Calculated properties

HSE06 ΔSCF on r2SCAN geometries gives the vacancy–gallium complex (V_Al–Ga_Al) in wurtzite AlN (space group P63mc) (charge -3, atom: N with 3 Al at 1.78 to 1.80 Å, 2.1 Å from the defect) (remark: such values missed their lab check) a binding-energy shift of the N 1s photoemission peak from its position in the defect-free material of -3.05 eV.